{"compound": "MoCoSi", "space_group": "F-43m", "method": "WC", "density of states within about 0.2 eV of the Fermi level [states/eV per atom]": 1.369, "mean Fermi velocity [10⁵ m/s]": 1.844, "spin polarisation near the Fermi level [%]": 30.19, "largest spin moment on one atom [μB]": 0.231}